Relaxed structures from a DFT study of these cases:
- an O vacancy with added F near the interface of monoclinic HfO2(001) on amorphous SiO2
- an O vacancy near the interface of monoclinic HfO2(001) on amorphous SiO2

They can include metastable forms and reference structures, such as a clean host or a free molecule. Learned potentials proposed many of the starting structures, and made any amorphous part.

A periodic cell (FHf50O177Si39, charge +2, net moment 1 μB), relaxed in r2SCAN:
267
Lattice="11.4649 0 0 0.1224 11.5557 0 0 0 26.6217" pbc="T T T"
O 0.539 4.087 0.038
O 10.493 1.842 0.064
O 2.909 8.65 0.089
O 7.929 8.858 0.129
O 3.484 11.333 0.124
O 5.973 4.163 0.159
O 1.23 6.726 0.231
O 2.76 2.28 0.507
O 0.587 9.291 0.488
O 7.418 0.294 0.607
O 9.621 5.253 0.588
Hf 5.666 11.37 0.685
O 5.553 6.809 0.794
Hf 3.586 6.769 0.899
Hf 9.99 9.008 0.96
Hf 0.742 2.236 1.215
Hf 7.695 4.543 1.175
Hf 9.113 0.795 1.363
Hf 4.558 3.157 1.449
Hf 0.128 5.587 1.588
Hf 2.386 10.085 1.559
O 8.242 2.753 1.708
O 3.525 4.908 1.742
Hf 6.83 7.978 1.684
O 1.172 0.316 1.769
O 5.8 9.691 1.843
O 10.619 7.357 2
O 5.395 1.435 2.356
O 10.087 10.696 2.382
O 0.88 3.762 2.544
O 7.755 6.132 2.461
O 3.269 8.323 2.558
O 10.762 1.751 2.711
O 6.222 4.043 2.733
O 8.586 8.661 2.713
O 3.824 10.939 2.8
O 1.607 6.263 2.877
O 8.108 0.596 3.248
O 3.473 2.847 3.24
O 10.332 5.134 3.258
O 1.216 9.734 3.262
O 5.886 7.584 3.488
Hf 0.176 0.005 3.643
Hf 7.087 2.313 3.651
Hf 2.557 4.639 3.734
Hf 9.48 6.972 3.716
Hf 4.802 9.334 3.755
Hf 3.929 1.031 4.047
Hf 10.814 3.358 4.149
Hf 1.738 7.937 4.135
Hf 8.629 10.322 4.077
Hf 6.281 5.683 4.166
O 1.893 0.782 4.411
O 6.615 10.055 4.427
O 8.799 3.062 4.462
O 4.283 5.399 4.462
O 11.197 7.576 4.57
O 5.831 1.334 5.016
O 10.51 10.559 5.031
O 1.265 3.644 5.111
O 8.186 5.938 5.112
O 3.617 8.256 5.16
O 11.106 1.477 5.326
O 6.549 3.794 5.346
O 2.033 6.079 5.439
O 8.909 8.403 5.359
O 4.341 10.732 5.355
O 3.55 2.045 5.903
O 1.329 8.982 5.926
O 8.242 11.312 5.906
O 10.454 4.371 5.968
O 5.92 6.595 6.041
Hf 1.544 1.743 6.29
Hf 8.434 4.068 6.332
Hf 10.808 8.642 6.335
Hf 6.247 10.97 6.294
Hf 3.897 6.362 6.386
Hf 9.858 0.438 6.701
Hf 5.273 2.756 6.707
Hf 0.732 5.063 6.793
Hf 7.664 7.359 6.777
Hf 3.068 9.664 6.75
O 2.092 11.455 7.042
O 8.909 2.248 7.117
O 4.318 4.535 7.135
O 6.677 9.137 7.095
O 11.277 6.863 7.223
O 6.165 1.058 7.65
O 10.835 10.3 7.637
O 1.608 3.355 7.724
O 8.535 5.656 7.765
O 3.961 7.962 7.766
O 4.741 10.527 7.941
O 0.047 1.312 7.951
O 6.958 3.64 7.982
O 9.313 8.212 8.01
O 2.406 5.918 8.066
O 8.773 0.105 8.518
O 4.23 2.436 8.532
O 1.972 9.314 8.525
O 11.108 4.718 8.635
O 6.621 7.04 8.672
Hf 7.854 1.892 8.903
Hf 5.622 8.814 8.946
Hf 1.043 11.132 8.876
Hf 3.271 4.204 8.981
Hf 10.196 6.528 9.031
Hf 4.655 0.606 9.29
Hf 9.34 9.858 9.339
Hf 0.102 2.902 9.385
Hf 7.034 5.213 9.424
Hf 2.457 7.566 9.45
O 2.655 0.278 9.667
O 7.359 9.512 9.748
O 9.575 2.489 9.868
O 5.03 4.907 9.86
O 0.481 7.112 9.921
O 11.221 10.135 10.197
O 6.543 0.849 10.257
O 1.948 3.223 10.334
O 8.899 5.454 10.427
O 4.382 7.732 10.39
O 0.407 1.011 10.548
O 7.277 3.318 10.546
O 5.104 10.224 10.525
O 2.763 5.593 10.684
O 9.628 7.957 10.671
O 4.257 1.653 11.064
O 2.082 8.81 11.138
O 8.932 10.946 11.143
O 11.188 3.893 11.319
Hf 2.264 1.214 11.542
O 6.648 6.14 11.499
Hf 9.145 3.631 11.622
Hf 7.036 10.425 11.626
Hf 4.656 5.903 11.656
Hf 0.106 8.269 11.701
Hf 6.073 2.189 11.806
Hf 10.717 11.539 11.841
Hf 3.834 9.45 11.919
Hf 1.484 4.633 12.031
Hf 8.445 7.034 12.138
O 2.996 11.133 12.323
O 7.513 8.709 12.433
O 4.944 3.865 12.516
O 1.396 6.838 12.623
O 10.988 9.842 12.707
O 9.599 1.674 12.782
O 7.172 0.653 12.872
O 2.449 2.922 12.86
O 10.426 7.107 13.037
O 3.969 7.65 12.998
O 0.688 0.665 13.136
O 7.559 3.056 13.059
O 9.168 5.021 13.072
O 5.433 10.486 13.087
O 3.166 5.343 13.343
O 4.716 1.583 13.584
Si 8.211 1.687 13.649
Si 3.921 3.1 13.564
Si 2.668 6.867 13.631
F 0.149 4.916 13.654
Si 10.083 5.868 14.137
Si 5.007 0.04 14.24
O 1.588 9.823 14.275
Si 0.848 11.307 14.467
O 8.641 6.814 14.589
O 10.797 11.065 15.041
O 3.804 3.435 15.095
O 2.279 7.415 15.1
O 3.913 10.998 15.072
O 8.194 1.657 15.266
O 6.121 0.246 15.374
O 10.465 5.355 15.647
Si 1.598 8.815 15.567
O 1.544 0.434 15.706
O 8.972 9.208 15.714
Si 8.457 7.683 15.96
O 11.51 8.672 15.983
Si 10.396 9.873 16.072
Si 6.879 1.375 16.234
Si 2.913 11.135 16.321
O 5.986 2.728 16.405
O 6.93 7.719 16.44
Si 4.587 3.56 16.495
O 4.776 5.147 16.703
O 2.434 9.618 16.71
Si 10.429 5.853 17.205
O 9.289 7.005 17.186
O 10.396 10.497 17.54
O 3.466 0.342 17.556
O 3.559 2.987 17.588
O 0.406 6.479 17.57
O 4.698 7.682 17.637
O 7.214 0.78 17.693
Si 6.205 8.287 17.774
O 6.432 9.876 17.799
Si 4.354 6.116 17.935
O 2.814 5.957 18.314
Si 3.127 1.68 18.42
O 10.148 4.733 18.373
Si 7.088 11.061 18.696
O 1.556 1.66 18.765
Si 1.371 6.374 18.863
Si 10.141 10.648 19.12
O 5.27 5.594 19.159
O 6.78 7.734 19.2
O 8.531 10.696 19.352
O 10.772 0.426 19.616
O 1.447 7.784 19.622
O 4.047 1.691 19.728
Si 10.847 4.43 19.844
O 0.773 5.26 19.868
O 10.824 9.403 19.906
O 5.995 11.325 19.858
Si 0.471 1.487 19.962
O 11.168 2.885 20.118
Si 6.308 6.443 20.05
O 7.577 5.537 20.406
Si 0.804 8.957 20.497
O 1.884 10.177 20.489
Si 4.905 0.745 20.707
O 9.933 4.878 21.108
O 1.294 1.034 21.306
O 5.521 6.806 21.436
O 5.942 1.679 21.518
Si 2.289 11.248 21.648
O 3.901 11.529 21.619
Si 8.439 5.025 21.667
O 5.258 4.18 21.918
O 0.601 8.498 22.046
O 7.798 3.602 22.183
Si 6.293 3.004 22.349
Si 5.05 5.683 22.498
O 8.356 6.15 22.861
O 3.546 5.85 23.013
O 1.793 10.592 23.077
Si 0.799 9.323 23.418
O 5.971 5.782 23.838
O 6.052 2.54 23.898
O 10.834 9.804 23.99
Si 7.351 6.543 24.08
O 10.126 0.694 24.31
O 1.62 4.904 24.341
O 7.085 8.109 24.331
O 11.358 2.954 24.383
Si 3.177 5.251 24.476
O 8.302 10.36 24.476
O 3.601 1.381 24.64
O 1.363 8.354 24.591
O 3.989 3.885 24.815
O 10.57 5.396 24.777
Si 9.822 10.753 24.788
Si 4.787 2.503 24.87
Si 0.314 4.369 25.05
Si 11.117 1.592 25.169
Si 7.277 9.403 25.295
O 8.028 5.95 25.468
O 1.133 1.005 25.655
O 3.521 6.256 25.651
O 5.949 10.209 25.704
Si 9.619 6.154 25.824
Si 2.748 1.062 25.977
O 10.089 7.66 26.021
Si 1.412 8.202 26.187
O 5.265 2.009 26.383
O 9.956 10.773 26.418

A periodic cell (FHf50O177Si39, charge +3), relaxed in r2SCAN:
267
Lattice="11.4649 0 0 0.1224 11.5557 0 0 0 26.6217" pbc="T T T"
O 0.534 4.093 0.043
O 10.488 1.84 0.089
O 2.865 8.653 0.099
O 7.925 8.839 0.119
O 3.454 11.327 0.088
O 1.169 6.746 0.19
O 6.107 4.137 0.26
O 2.767 2.286 0.512
O 0.557 9.316 0.477
O 7.427 0.284 0.612
O 9.64 5.272 0.556
Hf 5.629 11.402 0.703
O 5.4 6.963 0.794
Hf 3.471 6.782 1.012
Hf 9.969 9.005 0.979
Hf 0.765 2.236 1.211
Hf 7.726 4.498 1.21
Hf 9.136 0.79 1.394
Hf 4.672 3.181 1.392
Hf 0.107 5.572 1.585
Hf 2.382 10.107 1.552
O 3.57 4.881 1.746
Hf 6.797 7.975 1.668
O 1.168 0.315 1.771
O 8.264 2.683 1.761
O 5.829 9.716 1.875
O 10.624 7.357 2.001
O 5.447 1.434 2.353
O 7.727 6.155 2.446
O 10.107 10.684 2.394
O 0.888 3.77 2.544
O 3.268 8.356 2.569
O 10.779 1.746 2.724
O 8.582 8.663 2.714
O 6.266 4.02 2.794
O 1.683 6.281 2.795
O 3.843 10.965 2.767
O 3.526 2.849 3.236
O 10.321 5.123 3.238
O 8.121 0.565 3.27
O 1.221 9.736 3.265
O 5.875 7.583 3.491
Hf 0.185 0.003 3.653
Hf 7.109 2.292 3.678
Hf 2.593 4.614 3.703
Hf 9.471 6.972 3.709
Hf 4.816 9.348 3.749
Hf 3.942 1.046 4.037
Hf 1.745 7.935 4.134
Hf 8.638 10.305 4.091
Hf 10.831 3.351 4.152
Hf 6.293 5.68 4.164
O 1.907 0.788 4.407
O 8.821 3.048 4.483
O 4.294 5.399 4.464
O 6.626 10.04 4.453
O 11.202 7.564 4.561
O 5.837 1.32 5.032
O 10.519 10.554 5.044
O 1.283 3.636 5.104
O 8.194 5.932 5.108
O 3.622 8.253 5.158
O 11.117 1.473 5.333
O 4.343 10.729 5.348
O 6.567 3.786 5.375
O 2.033 6.078 5.412
O 8.918 8.393 5.361
O 3.562 2.042 5.91
O 1.336 8.976 5.927
O 8.25 11.306 5.927
O 10.468 4.378 5.963
O 5.928 6.593 6.046
Hf 1.559 1.744 6.287
Hf 8.447 4.064 6.338
Hf 10.816 8.637 6.331
Hf 6.251 10.97 6.298
Hf 3.902 6.362 6.372
Hf 9.869 0.435 6.707
Hf 5.284 2.756 6.712
Hf 3.08 9.662 6.743
Hf 0.745 5.064 6.779
Hf 7.668 7.355 6.777
O 2.094 11.448 7.038
O 8.926 2.247 7.132
O 4.323 4.535 7.136
O 6.685 9.134 7.105
O 11.286 6.86 7.222
O 10.844 10.293 7.646
O 6.176 1.057 7.664
O 1.616 3.359 7.722
O 8.542 5.658 7.767
O 3.969 7.96 7.767
O 4.747 10.527 7.939
O 0.058 1.311 7.954
O 6.971 3.638 7.995
O 9.321 8.209 8.012
O 2.41 5.924 8.055
O 8.79 0.104 8.536
O 4.24 2.437 8.544
O 1.983 9.313 8.53
O 11.113 4.718 8.632
O 6.628 7.04 8.679
Hf 7.861 1.891 8.909
Hf 5.631 8.812 8.942
Hf 1.052 11.129 8.871
Hf 3.277 4.205 8.972
Hf 10.203 6.523 9.024
Hf 4.669 0.603 9.288
Hf 9.349 9.849 9.338
Hf 0.106 2.904 9.377
Hf 7.039 5.211 9.423
Hf 2.466 7.559 9.437
O 2.662 0.283 9.659
O 7.368 9.517 9.75
O 9.584 2.48 9.884
O 5.035 4.907 9.864
O 0.486 7.123 9.919
O 11.231 10.131 10.209
O 6.553 0.845 10.27
O 1.954 3.216 10.332
O 8.902 5.454 10.428
O 4.378 7.736 10.396
O 0.415 1.014 10.543
O 5.112 10.221 10.523
O 7.283 3.318 10.553
O 2.765 5.589 10.675
O 9.635 7.957 10.679
O 4.266 1.642 11.07
O 2.082 8.82 11.148
O 8.945 10.934 11.156
O 11.193 3.894 11.319
Hf 2.276 1.223 11.525
O 6.649 6.144 11.509
Hf 9.149 3.638 11.621
Hf 7.037 10.433 11.624
Hf 4.659 5.894 11.657
Hf 0.111 8.279 11.686
Hf 10.595 0.019 11.831
Hf 6.084 2.193 11.815
Hf 3.852 9.433 11.917
Hf 1.491 4.626 12.021
Hf 8.441 7.035 12.142
O 3.004 11.126 12.31
O 7.508 8.714 12.432
O 4.944 3.862 12.519
O 1.397 6.847 12.595
O 10.977 9.863 12.715
O 9.609 1.675 12.793
O 7.18 0.657 12.876
O 2.452 2.916 12.855
O 3.967 7.647 13.005
O 0.703 0.652 13.122
O 7.574 3.061 13.065
O 9.184 5.042 13.063
O 10.441 7.139 13.059
O 5.426 10.492 13.082
O 3.154 5.343 13.334
O 4.717 1.579 13.588
Si 3.922 3.094 13.568
Si 2.659 6.865 13.626
Si 8.217 1.688 13.66
F 0.157 4.938 13.65
Si 10.098 5.88 14.137
Si 5.003 0.038 14.247
O 1.564 9.816 14.258
Si 0.839 11.308 14.466
O 8.638 6.832 14.568
O 10.783 11.077 15.024
O 3.798 3.438 15.093
O 2.244 7.406 15.087
O 3.899 10.991 15.061
O 8.192 1.648 15.274
O 6.117 0.235 15.378
O 10.466 5.374 15.646
Si 1.572 8.808 15.561
O 1.535 0.427 15.703
O 8.949 9.222 15.693
Si 8.435 7.696 15.948
O 11.483 8.685 15.97
Si 10.37 9.886 16.06
Si 6.874 1.365 16.242
Si 2.907 11.128 16.32
O 5.979 2.718 16.398
O 6.908 7.722 16.425
Si 4.585 3.556 16.496
O 4.779 5.141 16.703
O 2.417 9.611 16.692
Si 10.413 5.873 17.205
O 9.266 7.019 17.17
O 3.465 0.333 17.549
O 10.364 10.523 17.52
O 3.553 2.979 17.582
O 0.376 6.523 17.578
O 4.679 7.675 17.626
O 7.204 0.768 17.699
Si 6.187 8.275 17.773
O 6.426 9.863 17.805
Si 4.329 6.111 17.925
O 2.781 5.95 18.268
Si 3.124 1.673 18.416
O 10.134 4.744 18.357
Si 7.079 11.049 18.704
O 1.552 1.647 18.751
Si 1.358 6.384 18.855
Si 10.132 10.65 19.11
O 5.213 5.588 19.172
O 6.755 7.706 19.194
O 8.525 10.685 19.355
O 10.766 0.423 19.611
O 1.47 7.786 19.627
O 4.046 1.685 19.721
Si 10.834 4.434 19.826
Si 0.463 1.49 19.948
O 0.756 5.269 19.856
O 10.834 9.396 19.861
O 5.986 11.313 19.863
O 11.159 2.888 20.087
Si 6.273 6.421 20.051
O 7.536 5.498 20.385
Si 0.808 8.966 20.479
O 1.879 10.192 20.479
Si 4.902 0.743 20.707
O 9.912 4.873 21.085
O 1.286 1.049 21.296
O 5.502 6.784 21.447
O 5.945 1.677 21.511
Si 8.419 5.019 21.645
Si 2.281 11.264 21.64
O 3.892 11.538 21.621
O 5.244 4.161 21.958
O 0.58 8.519 22.028
O 7.792 3.603 22.198
Si 6.293 2.988 22.363
Si 5.052 5.668 22.527
O 8.343 6.175 22.81
O 3.561 5.824 23.087
O 1.774 10.613 23.066
Si 0.785 9.343 23.397
O 6.057 2.497 23.906
O 5.986 5.787 23.853
Si 7.364 6.566 24.048
O 10.82 9.81 23.987
O 10.111 0.698 24.324
O 1.67 4.755 24.346
O 7.064 8.13 24.303
O 11.264 2.976 24.399
Si 3.198 5.191 24.532
O 8.289 10.364 24.475
O 3.538 1.434 24.593
O 1.355 8.377 24.57
O 10.645 5.469 24.764
Si 9.808 10.756 24.782
Si 4.805 2.452 24.889
O 4.091 3.896 24.948
Si 0.311 4.363 25.051
Si 11.089 1.605 25.185
Si 7.271 9.399 25.291
O 8.071 6 25.417
O 1.117 1.05 25.665
O 3.4 6.225 25.728
O 5.963 10.229 25.726
Si 9.643 6.183 25.8
Si 2.745 1.088 25.965
O 10.102 7.697 26.013
Si 1.379 8.232 26.163
O 5.213 1.85 26.372
O 9.922 10.771 26.422

A periodic cell (FHf50O177Si39, charge -1), relaxed in r2SCAN:
267
Lattice="11.4649 0 0 0.1224 11.5557 0 0 0 26.6217" pbc="T T T"
O 10.489 1.849 0.107
O 0.527 4.095 0.055
O 2.867 8.657 0.088
O 7.926 8.842 0.108
O 3.444 11.335 0.081
O 1.158 6.742 0.194
O 6.159 4.179 0.302
O 2.769 2.311 0.507
O 9.636 5.313 0.521
O 0.575 9.325 0.517
O 7.444 0.261 0.628
Hf 5.667 11.418 0.709
O 5.44 7.026 0.761
Hf 3.529 6.795 0.964
Hf 9.982 9.031 0.985
Hf 0.773 2.248 1.233
Hf 7.76 4.503 1.254
Hf 9.114 0.801 1.414
Hf 4.732 3.21 1.397
Hf 0.126 5.598 1.591
Hf 2.404 10.116 1.554
O 3.608 4.907 1.739
Hf 6.814 7.993 1.687
O 1.186 0.33 1.767
O 8.31 2.7 1.808
O 5.854 9.737 1.885
O 10.618 7.365 1.992
O 5.473 1.458 2.362
O 10.126 10.702 2.397
O 0.91 3.789 2.546
O 7.746 6.177 2.468
O 3.291 8.372 2.557
O 10.81 1.762 2.743
O 8.608 8.685 2.719
O 6.293 4.032 2.826
O 1.688 6.294 2.795
O 3.865 10.988 2.762
O 3.552 2.876 3.235
O 10.327 5.134 3.235
O 8.143 0.577 3.29
O 1.254 9.76 3.272
O 5.891 7.598 3.504
Hf 0.213 0.024 3.665
Hf 7.142 2.312 3.708
Hf 2.615 4.638 3.702
Hf 9.488 6.99 3.722
Hf 4.836 9.37 3.754
Hf 3.972 1.073 4.041
Hf 1.776 7.949 4.132
Hf 8.665 10.316 4.108
Hf 10.855 3.37 4.175
Hf 6.319 5.701 4.193
O 1.936 0.815 4.395
O 6.651 10.058 4.448
O 8.852 3.056 4.508
O 4.322 5.408 4.463
O 11.226 7.586 4.542
O 5.867 1.335 5.038
O 10.55 10.573 5.043
O 1.316 3.655 5.099
O 8.229 5.945 5.125
O 3.647 8.273 5.145
O 11.15 1.488 5.339
O 4.371 10.752 5.338
O 6.602 3.8 5.392
O 2.058 6.095 5.387
O 8.947 8.408 5.365
O 3.596 2.053 5.916
O 1.361 8.982 5.915
O 8.279 11.312 5.931
O 10.499 4.38 5.974
O 5.957 6.595 6.061
Hf 1.589 1.764 6.301
Hf 10.848 8.632 6.344
Hf 6.275 10.981 6.306
Hf 8.476 4.071 6.372
Hf 3.918 6.354 6.386
Hf 9.905 0.433 6.723
Hf 5.31 2.78 6.746
Hf 3.104 9.681 6.739
Hf 0.789 5.075 6.804
Hf 7.694 7.364 6.807
O 2.13 11.473 7.024
O 8.969 2.249 7.135
O 4.363 4.541 7.131
O 6.706 9.139 7.077
O 11.291 6.856 7.197
O 10.88 10.287 7.64
O 6.215 1.057 7.668
O 1.636 3.353 7.717
O 4.004 7.974 7.738
O 8.577 5.66 7.79
O 4.777 10.54 7.927
O 0.088 1.298 7.953
O 7.019 3.636 8.003
O 2.435 5.932 7.995
O 9.349 8.215 8.018
O 8.832 0.096 8.529
O 2.009 9.356 8.485
O 4.303 2.454 8.578
O 11.163 4.735 8.643
O 6.704 7.079 8.695
Hf 7.896 1.887 8.915
Hf 1.085 11.135 8.88
Hf 5.656 8.826 8.951
Hf 3.332 4.223 9.059
Hf 10.223 6.534 9.066
Hf 4.713 0.606 9.308
Hf 0.151 2.906 9.382
Hf 2.512 7.587 9.406
Hf 9.379 9.838 9.357
Hf 7.1 5.232 9.483
O 2.714 0.271 9.657
O 7.391 9.564 9.709
O 5.102 5.009 9.757
O 0.48 7.223 9.839
O 9.632 2.434 9.879
O 11.26 10.123 10.203
O 6.614 0.837 10.266
O 2 3.129 10.287
O 4.412 7.828 10.357
O 7.323 3.296 10.542
O 9.018 5.392 10.467
O 2.664 5.835 10.539
O 5.154 10.27 10.519
O 0.461 0.973 10.553
O 9.648 7.928 10.727
O 4.336 1.604 11.111
O 2.095 8.826 11.112
O 8.973 10.928 11.156
O 11.295 3.822 11.309
Hf 2.321 1.174 11.547
O 6.736 6.005 11.508
Hf 9.262 3.612 11.593
Hf 4.593 5.729 11.613
Hf 7.052 10.453 11.596
Hf 0.125 8.245 11.677
Hf 6.153 2.191 11.827
Hf 10.764 11.505 11.836
Hf 1.772 4.582 11.878
Hf 3.87 9.399 11.878
Hf 8.357 6.997 12.3
O 7.468 8.707 12.33
O 3.039 11.093 12.34
O 1.394 6.88 12.646
O 5.097 3.787 12.676
O 11.018 9.804 12.724
O 9.671 1.584 12.832
O 7.211 0.636 12.901
O 2.543 2.804 12.883
O 3.971 7.688 13.024
O 7.665 3.033 13.05
O 10.46 7.021 13.132
O 5.473 10.43 13.105
O 0.715 0.625 13.151
O 9.434 4.789 13.203
O 3.196 5.362 13.311
Si 3.995 2.988 13.583
Si 2.686 6.882 13.611
O 4.762 1.489 13.669
Si 8.274 1.659 13.654
F 0.49 4.781 13.726
Si 10.552 5.623 13.964
O 8.124 6.873 14.337
O 1.606 9.794 14.295
Si 5.16 11.504 14.268
Si 0.854 11.266 14.467
O 3.807 3.419 15.094
O 2.284 7.371 15.118
O 3.959 10.895 15.135
O 10.809 11.025 15.071
O 8.2 1.634 15.285
O 6.152 0.162 15.416
O 8.938 9.117 15.52
O 10.578 5.446 15.568
Si 1.583 8.766 15.558
O 1.565 0.399 15.704
Si 8.232 7.65 15.722
O 11.484 8.605 15.927
Si 10.335 9.765 15.982
Si 6.884 1.333 16.233
Si 2.906 11.072 16.326
O 5.978 2.684 16.421
O 6.773 7.832 16.378
Si 4.586 3.535 16.483
O 4.766 5.122 16.739
O 2.374 9.576 16.74
O 9.045 6.894 16.947
Si 10.301 5.902 17.1
O 10.213 10.306 17.489
O 3.431 0.292 17.58
O 3.546 2.96 17.572
O 4.582 7.679 17.63
O 7.205 0.756 17.716
O 0.154 6.65 17.662
Si 6.095 8.286 17.754
Si 4.208 6.116 17.894
O 6.327 9.872 17.872
O 2.627 5.972 18.113
O 10.056 4.707 18.215
Si 3.088 1.659 18.388
O 1.507 1.673 18.695
Si 7.038 11.052 18.722
Si 1.241 6.376 18.817
O 6.671 7.653 19.15
Si 10.072 10.557 19.061
O 4.99 5.622 19.222
O 8.476 10.654 19.384
O 10.745 0.349 19.457
O 3.973 1.694 19.722
Si 10.734 4.381 19.689
O 0.684 5.172 19.744
O 1.425 7.705 19.698
Si 0.389 1.452 19.849
O 10.789 9.348 19.881
O 5.955 11.351 19.887
O 11.023 2.825 19.97
Si 6.148 6.4 20.027
O 7.391 5.424 20.309
Si 0.763 8.921 20.505
O 1.835 10.146 20.467
Si 4.837 0.764 20.708
O 9.807 4.859 20.931
O 1.192 1.015 21.211
O 5.864 1.705 21.516
O 5.463 6.804 21.451
Si 8.335 5.013 21.555
Si 2.207 11.253 21.609
O 3.817 11.542 21.597
O 5.225 4.185 21.979
O 0.549 8.5 22.058
O 7.758 3.598 22.161
Si 6.255 2.998 22.38
Si 5.032 5.694 22.552
O 8.293 6.208 22.673
O 1.709 10.627 23.04
O 3.542 5.832 23.098
Si 0.735 9.351 23.421
O 6.006 5.836 23.836
O 6.062 2.478 23.909
O 10.758 9.829 23.944
Si 7.392 6.62 23.982
O 7.1 8.181 24.249
O 10.112 0.715 24.332
O 11.227 2.996 24.418
O 1.71 4.677 24.361
O 8.263 10.422 24.499
O 3.527 1.451 24.587
Si 3.216 5.19 24.564
O 1.321 8.418 24.598
O 10.713 5.516 24.754
Si 9.79 10.778 24.807
Si 4.807 2.444 24.911
O 4.151 3.91 24.926
Si 0.329 4.368 25.069
Si 11.083 1.62 25.21
O 8.148 6.037 25.292
Si 7.256 9.425 25.303
O 1.119 1.069 25.651
O 3.441 6.245 25.705
O 5.927 10.213 25.722
Si 9.686 6.231 25.775
Si 2.75 1.106 25.976
O 10.132 7.744 25.993
Si 1.365 8.23 26.2
O 5.214 1.846 26.377
O 9.964 10.775 26.42
